| Compound | System | Functional | Remark | Result |
|---|---|---|---|---|
| amorphous SiO₂ surface with an OH density of 4.1 nm⁻² | reaction O-H* + Ru(EtCp)2 → O-Ru(EtCp)* + EtCpH (Ru(EtCp)2 = bis(ethylcyclopentadienyl)ruthenium) at a full inhibitor layer of benzotriazole (bound by benzotriazole + OH* → C6H4N3* + H2O; 2.1 per nm²), A = 1.45 nm² per cell | rev-vdW-DF2//r2SCAN+rVV10 | not checked against measurements; one patch of a glass that a learned potential made; the separated products may be too high; the slab has a lower form | ΔE_rxn (separated reactants → separated products) 1.77 eV |
| the reaction CH3CCH* → CH2CCH* + H* on Si-terminated CoSi2(111) | - | rev-vdW-DF2 | not checked against measurements | surface reaction energy ΔE, each adsorbate in its own cell 0.61 eV |
| elementary step cyclo[C(CHCH₃)CHCHCHCH]* + O* -> cyclo[C(CHCH₂)CHCHCHCH]* + OH* on the Ir(211) surface | - | rev-vdW-DF2 | not checked against measurements | surface reaction energy ΔE, each adsorbate in its own cell -0.28 eV |
| clean W(110) | reaction Hf(NMe2)4 → C8H23HfN4* + H* (by C-H scission; Hf(NMe2)4 = tetrakis(dimethylamido)hafnium) at a full inhibitor layer of isopropanol (bound by iPrOH → C3H7O* + ½ H2; 4.0 per nm²), less one molecule per cell,, A = 1.48 nm² per cell | rev-vdW-DF2//r2SCAN+rVV10 | not checked against measurements | final-state energy with products adsorbed, relative to reactants at infinite separation -0.48 eV |
| CH₃OH* → CH₂OH* + H* on Rh(111) precovered with 3.0 CH₂CHCH₂/nm² | in-plane cell area 1.01 nm² | rev-vdW-DF2 | not checked against measurements | surface reaction energy ΔE, each adsorbate in its own cell -0.07 eV |
| amorphous HfO₂ surface with an OH density of 6.7 nm⁻² | reaction [C4H10O3P]H* + Hf(NMe2)4 → [C4H10O3P]Hf(NMe2)3* + HNMe2 (Hf(NMe2)4 = tetrakis(dimethylamido)hafnium) at a full inhibitor layer of butylphosphonic acid (bound by BuPO3H2 + OH* → PC4H10O3* + H2O; 3.3 per nm²), A = 1.19 nm² per cell | HSE06-D3(BJ)//r2SCAN+rVV10 | not checked against measurements; one patch of a glass that a learned potential made | final-state energy with products adsorbed, relative to reactants at infinite separation -1.21 eV |
| cyclo[C(C(CH)(CH₃))CCHC(CH₃)(O)CHCH]* + O* → cyclo[C(C(C)(CH₃))CCHC(CH₃)(O)CHCH]* + OH* on Ru(101̄1) | - | r2SCAN+rVV10//rev-vdW-DF2 | not checked against measurements | surface reaction energy ΔE, each adsorbate in its own cell 0.31 eV |
| reaction Mo((CH3)3CN)2(N(CH3)2)2(NH)* → Mo((CH3)3CN)2(N(CH3)2)(NH)* + N(CH3)2* on Mo/N-terminated β-Mo2N(001) | - | r2SCAN+rVV10//rev-vdW-DF2 | this method puts whole depositions too far uphill; the program warned about an electronic state | surface reaction energy ΔE, each adsorbate in its own cell -1.60 eV |
| amorphous SiOₓ with x = 1.75 (modelled as Si40O70) | reaction Si-O + NH3 → Si-NH2 + H-O of one molecule with one Si-O bond, at one 1.63 Å bond picked as typical, with the attacked Si bonded to 3 O and 1 Si, and the leaving O to 2 Si at an angle of 147° to the bond | PBE0-D3(BJ) on r2SCAN+rVV10 geometries | the same calculation in r2SCAN+rVV10 missed its lab check on reaction energies; the glass is a bond-switching model; other bonds change too; the attacked bond doesn't fully break | E(product) − E(empty glass) − E(free molecule) 1.03 eV |
| reaction Rh(Me-amd)(CO)2* → Rh(Me-amd)(CO)* + CO* on Si-terminated MnP-type RhSi(011) (axes b < a < c) | Me-amd: N,N'-dimethylacetamidinate | r2SCAN+rVV10//rev-vdW-DF2 | this method puts whole depositions too far uphill | surface reaction energy ΔE, each adsorbate in its own cell -0.09 eV |
| reaction Mo(N(CH3)2)4* + H* → Mo(N(CH3)2)3* + HN(CH3)2* on Si-terminated tetragonal MoSi2(112) | - | RPBE//rev-vdW-DF2 | this method puts whole depositions too far uphill | surface reaction energy ΔE, each adsorbate in its own cell -2.85 eV |
| the reaction AlH2(acac)* → AlH(acac)* + H* on Al-terminated θ-CuAl2(001) | acac: acetylacetonate | optB88-vdW//rev-vdW-DF2 | this method puts whole depositions too far uphill; the surface itself rearranges | surface reaction energy ΔE, each adsorbate in its own cell 0.09 eV |
| bare TiN(100) | reaction [CH3O]* + Ru(PhEt)(Et-chd) → [CH3O]Ru(PhEt)* + Et-chd (Ru(PhEt)(Et-chd) = (1-ethyl-1,4-cyclohexadiene)(ethylbenzene)ruthenium) at a full inhibitor layer of trimethoxy(propyl)silane (bound by Si(nPr)(OMe)3 → SiC5H13O2* + CH3O*; 1.7 per nm²), 1.78 nm² cell | optB88-vdW//r2SCAN+rVV10 | not checked against measurements; a spectator ligand has slipped on or left its metal | final-state energy with products adsorbed, relative to reactants at infinite separation -0.33 eV |
| cyclo[CH(SiCl₂)CHCHCHCH]* → Cp(ads) + SiCl₂* on the Co/Si-terminated (100) surface of CoSi | - | RPBE//rev-vdW-DF2 | not checked against measurements | surface reaction energy ΔE, each adsorbate in its own cell 0.22 eV |
| otherwise H-saturated Si(001)(2×1) | reaction PH2* + H* → PH* + H2(g) (elimination from an adsorbed fragment; the group's H leaves with the other site's H, and its P atom bonds to that site) at neighbouring atoms of two dimers in one row (Ge-PH2 and Ge-H), A = 2.36 nm² per surface cell | r2SCAN+rVV10 | not checked against measurements | energy of reaction to the separated products 1.40 eV; ΔE(ads. products), pre-desorption reaction energy 1.35 eV; E_des of the gaseous product 0.05 eV |
| (0001) surface of β-Si₃N₄ covered by 6.0 NH₂ and 6.0 NH per nm² | reaction N-H* + N-SiH2Cl* → (N)2SiH2* + HCl (later ligand exchange; following N-H* + SiH2Cl2 → N-SiH2Cl* + HCl; the grafted Si is bonded to one NH of the surface), A = 1.50 nm² per surface cell | r2SCAN+rVV10 | not checked against measurements | ΔE_rxn (separated products, best site found) 1.18 eV |
| the reaction SiH2Cl2* → SiHCl2* + H* on Ni/Si-terminated NiSi(111) | - | optB88-vdW//rev-vdW-DF2 | not checked against measurements | surface reaction energy ΔE, each adsorbate in its own cell -1.24 eV |
| the reaction SiHOC(CH3)(CHC(CH3)(O))* → acac* + SiH* on Co(0001) | acac: acetylacetonate | RPBE//rev-vdW-DF2 | not checked against measurements | surface reaction energy ΔE, each adsorbate in its own cell 0.17 eV |
| CH₃NCH* → CH₃NC* + H* on the Si/Ti-terminated C54-TiSi₂(131) surface (lattice parameters a < b < c) | - | r2SCAN+rVV10//rev-vdW-DF2 | not checked against measurements | surface reaction energy ΔE, each adsorbate in its own cell 0.56 eV |
| organosilicate glass (SiCOH) with CH3/Si = 1/3 (Si₃₀C₁₀O₅₅H₃₀ model) | reaction Si-O + HF → Si-F + H-O of one molecule with one Si-O bond, a single 1.64 Å bond, picked for its low TS energy, between the attacked Si (bound to 3 O, 1 C) and the leaving O (bound to 2 Si, bond angle 124°) | r2SCAN+rVV10 | this method missed its lab check on reaction energies; the glass is a bond-switching model | E(product) − E(empty glass) − E(free molecule) -0.58 eV |
| reaction HCl* + O* → OH* + Cl* on Al-terminated γ-TiAl(110) | - | optB88-vdW//rev-vdW-DF2 | not checked against measurements | surface reaction energy ΔE, each adsorbate in its own cell -0.25 eV |
| the reaction HCHO* → CH2* + O* on Cu(111) | - | r2SCAN+rVV10//rev-vdW-DF2 | not checked against measurements | surface reaction energy ΔE, each adsorbate in its own cell 0.20 eV |
| reaction Ru(C6H6)(chd)* → Ru(cyclo[CCHCHCHCHCH])(chd)* + H* on Ru/Si-terminated CsCl-type RuSi(110) | chd: 1,3-cyclohexadiene | RPBE//rev-vdW-DF2 | this method puts whole depositions too far uphill | surface reaction energy ΔE, each adsorbate in its own cell -0.32 eV |
| Si₃H₈ dissociation into SiH₃SiH₂ and SiH₃ on the Si-terminated (011) surface of PtSi (lattice axes b < a < c) | - | r2SCAN+rVV10//rev-vdW-DF2 | not checked against measurements | surface reaction energy ΔE, each adsorbate in its own cell -1.86 eV |